Computed values

InGaZnO4 in the amorphous state, O atom (bonded to 1 In, 1 Ga and 1 Zn; 2.80 Å from the defect) at interstitial H (charge -1; as H on metal; nearest metals Zn at 1.6 Å, Zn at 1.7 Å, Ga at 2.5 Å, Ga at 2.8 Å and In at 3.5 Å) by r2SCAN (remark: not checked against measurements; a learned potential made the glass; usually not the lowest form at this charge; includes a lasting rearrangement of the glass; without the cell's charged background, about 0.2 eV higher per unit of positive charge; with the core hole its sign may differ) → O 1s binding energy shift in the initial-state approximation, relative to the O mean in the pristine film -0.41 eV, initial-state O 1s core-level shift (CLS) from the same atom's binding energy in the pristine structure -0.11 eV